r2SCAN+rVV10 run on FeBrCl in P63mc finished: mean atomic volume = 23.1 Å³ per atom